Simulation summary

crystal & space group & system & method & remark & result & experiment \\
\hline
SrCaMgSbAs & Cmc21 & C on As's site & HSE & - & transition level ε(0/−1) measured from the VBM 0.52 eV; transition level ε(0/−1) measured down from the CBM 1.04 eV & - \\
InGaZnO$_4$ (IGZO) & P2/m & magnesium–nitrogen complex (MgZn–NO), ordered alloy phase & HSE & - & pair binding energy for (Mg$_{Zn}$–N$_{O}$)$^{0}$ from Mg$_{Zn}^{0}$ + N$_{O}^{0}$ (positive = bound) -0.16 eV; pair binding energy for (Mg$_{Zn}$–N$_{O}$)$^{-1}$ from Mg$_{Zn}^{0}$ + N$_{O}^{-1}$ (positive = bound) -0.08 eV & - \\
rocksalt aluminum nitride & - & nitrogen antisite on the aluminum site (NAl) & HSE & - & transition level ε(−2/−3) measured from the VBM 2.89 eV; transition level ε(−2/−3) measured down from the CBM 3.17 eV; transition level ε(−3/−4) measured from the VBM 4.08 eV; transition level ε(−3/−4) measured down from the CBM 1.98 eV & - \\
9R-cesium nickel fluoride(01-12) slab & - & terminated by half a plane of F, with Cs beneath, from the bulk band edges & HSE & - & E$_{vac}$ − E$_{VBM}$ 7.2 eV & - \\
TiAl$_3$ (titanium trialuminide) & I4/mmm & (001) facet, Al-terminated, with Ti beneath and, on the other side, terminated by 2 Al, with TiAl, 2 Al and TiAl beneath & r²SCAN & - & avg. surface energy γ$_s$ 1.76 J/m²; directionally averaged mean tensile surface stress f 0.3 N/m & - \\
P2 S7 & P2$_1$/c & missing sulfur atom (VS), 4e position (0.45, 0.1, 0.62), grown under conditions most conducive to this defect & r²SCAN+rVV10 with HSE06 band edges & further charges may be stable & formation energy with the Fermi level at midgap 0.60 eV & - \\
HfZrO$_4$ (HZO) & Pc & lanthanum–strontium complex (LaZr–SrHf), ordered alloy phase & r²SCAN & the host may rearrange around La_Zr–Sr_Hf(+1); the host may rearrange around Sr_Hf(+1) & pair binding energy for (La$_{Zr}$–Sr$_{Hf}$)$^{+1}$ from La$_{Zr}^{0}$ + Sr$_{Hf}^{+1}$ (positive = bound) 0.31 eV & - \\
Bi6 O20 P4 Sr1 & P-1 & vanadium replacing bismuth, Wyckoff site 2i, x = 0.33, y = 0.13, z = 0.51 & HSE & - & transition level ε(−1/−2) measured from the VBM 4.48 eV; transition level ε(−1/−2) measured down from the CBM 0.45 eV & - \\
BaSb2O6 & P-31m & Co on Sb's site & r²SCAN with HSE06 band edges & further charges may be stable & number of singly occupied orbitals in the +1 charge state 3; number of singly occupied orbitals in the 0 charge state 2; number of singly occupied orbitals in the -1 charge state 1; number of singly occupied orbitals in the -2 charge state 0.00 & - \\
m-hafnium oxide & - & niobium–vacancy complex (NbHf–VHf) & HSE & the host may rearrange around Nb_Hf–v_Hf(+1); the host may rearrange around Nb_Hf–v_Hf(0); Nb_Hf–v_Hf can rearrange into a lower defect & metastable transition level ε(+1/0) measured from the VBM 1.88 eV; metastable transition level ε(+1/0) measured down from the CBM 3.81 eV & - \\
Au1 La2 Pd3 Sn4(112) slab & P-4m2 & PdSn-terminated, with La$_2$PdAuSn$_2$ beneath & r²SCAN & - & surface energy 0.9 J/m² & - \\
Fe1 Pt5(001) slab & Cmmm & terminated by 3 Pt, with FePt$_2$ beneath and, on the other side, FePt$_2$-terminated, with 3 Pt beneath & r²SCAN & - & avg. surface energy γ$_s$ 2.17 J/m²; directionally averaged mean tensile surface stress f 2.8 N/m & - \\
FeIr3 & Pm-3m & dilute Si solute & r²SCAN & it replaces Ir & ΔH$_{sol}$ at saturation 1.00 eV; volume change ΔV -1.5 Å³ per solute atom & - \\
Cu1 Li1 O1 & I4/mmm & magnesium replacing copper (MgCu) & DD-RSH-CAM & - & transition level ε(+1/0) measured from the VBM 2.20 eV; transition level ε(+1/0) measured down from the CBM 0.89 eV & - \\
Ge2 N1 Ru2 Sr2(100) slab & C2/m & Sr-terminated, with RuGe beneath & r²SCAN & - & workfunction 2.2 eV & - \\
Al2 Fe2 Ir1 Rh1 Ti2(101) slab & P-4m2 & terminated by 2 Ti, with RhIr beneath, from the bulk band edges & HSE & - & E$_{vac}$ − E$_{VBM}$ 3.3 eV & - \\
BaCu$_2$SnSe$_4$ (CBTSe) & Ama2 & (011) facet, Se-terminated, with 2 Cu beneath, from the bulk band edges & HSE & - & EA 4.0 eV & - \\
β-silicon carbide & - & vanadium replacing silicon & HSE & further charges may be stable & transition level ε(+1/0) measured from the VBM 1.16 eV; transition level ε(+1/0) measured down from the CBM 1.07 eV; transition level ε(0/−1) measured from the VBM 2.12 eV; transition level ε(0/−1) measured down from the CBM 0.11 eV & SiC (3C, F-43m): defect level above the valence band 1.7 eV (for V, donor, optical photoionization threshold, p-type, photo-EPR), defect level below the conduction band 0.66 eV (for V, 300 K, donor); SiC (6H, P63mc): defect level above the valence band 2.4 eV (for V, acceptor), defect level below the conduction band 0.7 eV (for V, acceptor, Si site) \\
AcBi3S6 & P21/m & Bi on Ac's site, in the growth that favours it most & r²SCAN+rVV10 with HSE06 band edges & further charges may be stable & formation energy at the VBM for charge state 0 0.14 eV & - \\
Ag2MgSiSe3S & Cm & F on Se's site, site 4b at 0.11 0.23 0.71, in the growth that favours it most & r²SCAN with HSE06 band edges & - & formation energy with the Fermi level at midgap 1.71 eV & - \\
SrV$_x$Ru$_{1-x}$O$_3$ (x = 0.25) & Pm-3m & configurationally random alloy & r²SCAN+U & - & ΔE$_f$ -2.3 eV/atom & - \\
Cd2 Se3 Te1 Zn2(30-1) slab & C2 & Cd2 Se3 Te1 Zn2-terminated, with Cd2 Se3 Te1 Zn2 beneath & r²SCAN+rVV10 & - & directionally averaged tensile surface stress 0.3 N/m & - \\
Ti0.75Sn0.25S2 & Fd-3m & random alloy & r²SCAN & - & ΔE$_f$ -1.2 eV/atom & - \\
Ga2 La1 Rh3(11-21) slab & P6/mmm & Rh-terminated, with LaRh$_2$Ga$_2$ beneath & r²SCAN & - & workfunction 4.3 eV & - \\